Calculated properties

Si on Mo's site beside a vacancy of S in free-standing monolayer 2H-MoS2 | HSE06 hybrid DFT (remark: not checked against measurements) | binding energy E<sub>b</sub> (neutral pair from neutral constituents, positive means attraction) 2.03 eV